Within r²SCAN + SOC, p-type conduction in monoclinic gallium vanadate (C2/m) is found to have a Seebeck coefficient at 900 K (doping 1e+18 per cm³) of 838 μV/K, a Seebeck coefficient at 900 K (doping 1e+19 per cm³) of 640 μV/K, a Seebeck coefficient at 900 K (doping 1e+20 per cm³) of 442 μV/K and a Seebeck coefficient at 900 K (doping 1e+21 per cm³) of 247 μV/K. Within r²SCAN + SOC, holes in BaTi2O5 (C2) is found to have a Seebeck coefficient at 600 K (doping 1e+18 per cm³) of 711 μV/K, a Seebeck coefficient at 600 K (doping 1e+19 per cm³) of 513 μV/K, a Seebeck coefficient at 600 K (doping 1e+20 per cm³) of 314 μV/K and a Seebeck coefficient at 600 K (doping 1e+21 per cm³) of 117 μV/K. CrB-type zirconium monosilicide was studied in DFT-r2SCAN, where its rms displacement along one axis at 298 K (Zr) equals 0.058 Å and its rms displacement along one axis at 298 K (Si) equals 0.065 Å. Mobile electrons in monoclinic Ca5MgSe6 (C2/m) was studied in r²SCAN + SOC, where its highest power factor over relaxation time (300 K) equals 11 ×10¹⁰ W/(m K² s), its highest power factor over relaxation time (600 K) equals 29 ×10¹⁰ W/(m K² s) and its highest power factor over relaxation time (900 K) equals 49 ×10¹⁰ W/(m K² s). tetragonal AgBiF4 (P4/mmm) was studied in DFT-r2SCAN (remark: without LO-TO splitting), where its highest zone-center phonon equals 372 cm-1. Within r²SCAN+rVV10, orthorhombic Sr3TaAs3O (Pnma) (T/K = 300) is found to have a lattice thermal conductivity (a) of 4.3 W/(m K), a lattice thermal conductivity (b) of 3.9 W/(m K) and a lattice thermal conductivity (c) of 2.3 W/(m K). Within DFT-r2SCAN, tetragonal Cu2InBSe4 (I-4) (T/K = 600) is found to have a frequency below which heat is carried (50%) of 33 cm-1 and a frequency below which heat is carried (90%) of 69 cm-1. Within r²SCAN+U, monoclinic manganese metasilicate (P21/c) is found to have a thermal expansion at 300 K (a) of 3.3 ppm/K, a thermal expansion at 300 K (b) of 11.1 ppm/K and a thermal expansion at 300 K (c) of 9.4 ppm/K. BaSr5S6 (C2/m) (at 300 K) was studied in r²SCAN+rVV10, where its lattice thermal conductivity (a) equals 6.7 W/(m K), its lattice thermal conductivity (b) equals 6.4 W/(m K) and its lattice thermal conductivity (c) equals 6.9 W/(m K). Within r²SCAN + SOC, holes in Ca2RuH6 (Fm-3m) (remark: The holes are so heavy that they may hop rather than move in bands, which the calculation assumes) is found to have a highest power factor over relaxation time (300 K) of 7.6 ×10¹⁰ W/(m K² s), a highest power factor over relaxation time (600 K) of 7.0 ×10¹⁰ W/(m K² s) and a highest power factor over relaxation time (900 K) of 8.3 ×10¹⁰ W/(m K² s). orthorhombic CdSbS2Cl (Pnma) (T/K = 300) was studied in DFT-r2SCAN, where its frequency below which heat is carried (50%) equals 34 cm-1 and its frequency below which heat is carried (90%) equals 142 cm-1. Ba5(BO3)3F (Pnma) (at 300 K) was studied in DFT-r2SCAN, where its lattice thermal conductivity equals 0.90 W/(m K), its isotopically pure lattice thermal conductivity equals 0.93 W/(m K), its lattice thermal conductivity in 100 nm grains equals 0.81 W/(m K), its lattice thermal diffusivity equals 0.48 mm²/s, its isochoric heat capacity equals 1.88 MJ/(m³ K) and its heat capacity weighted anharmonic linewidth percent of frequency equals 4.6.